First-principles data

We ran vdW-DF-C09 on HfTaNbRu3 (space group P4mm) and found that its DOS near EF (about ±0.2 eV) is 0.859 states/eV per atom.
We ran DFT-HSE06 on Sn₂Rh (space group No. 140) (+3% biaxial strain in the (110) plane, other dimensions held) and found that its DOS near EF (about ±0.2 eV) is 0.329 states/eV per atom, its energy difference ΔE with respect to the unstrained lattice is 29.10 meV/atom and its average in-plane stress (σxx + σyy)/2 (tensile > 0) is 7.357 GPa.
When NiCaS₂ (space group No. 63) is calculated with DFT-r2SCAN, the DOS near EF (about ±0.2 eV) is 0.438 states/eV per atom.
When C2Si3 (space group Cm) is calculated with DFT-PBEsol (remark: doubtful), the DOS near EF (about ±0.2 eV) is 0.207 states/eV per atom.
When AlRuW (space group No. 151) (on the lattice of WCuAl) is calculated with r2SCAN+D3(BJ)+SOC, the DOS near EF (about ±0.2 eV) is 0.628 states/eV per atom.
When Ni4ZnCuAl2 (space group Cmmm) is calculated with DFT (LDA), the DOS near EF (about ±0.2 eV) is 0.363 states/eV per atom.
We ran DFT (LDA) on Cu₃Au₂ (space group No. 139) (at 3 GPa) and found that its DOS near EF (about ±0.2 eV) is 0.290 states/eV per atom.
We ran MS-PBEl on Ga₂CdHf (space group No. 123) and found that its DOS near EF (about ±0.2 eV) is 0.323 states/eV per atom and its mean Fermi velocity ⟨vF⟩ is 7.751 10⁵ m/s.